Q: What does DFT (r2SCAN) give for an In atom (bonded to 5 O; to 6 O without the defect; 2.47 Å from the defect) at an O vacancy (charge +2; the missing O was bonded to 2 In and 1 Ga; nearest metals In at 2.5 Å, Ga at 3.0 Å, In at 3.0 Å, Zn at 3.1 Å and In at 3.3 Å) in a-InGaZnO$_{4}$ at a low density of 5.53 g/cm³ (remark: not checked against measurements; a learned potential made the glass; without the cell's charged background, about 0.2 eV higher per unit of positive charge; with the core hole its sign may differ)?
A: The initial-state In 1s core-level shift (CLS) from the mean In binding energy in the defect-free film is 0.23 eV and the defect-induced initial-state shift in the In 1s binding energy of the same atom is 0.21 eV.